CaO2 (space group I41/amd, No. 141) | DFT (r2SCAN) | E − E(Immm): 810.9 meV per atom
Ti3Ru (space group Cmcm, No. 63) | hybrid DFT (HSE06) (remark: doubtful: it includes the strain energy of another functional's geometry) | E − E(Immm): 49.91 meV per atom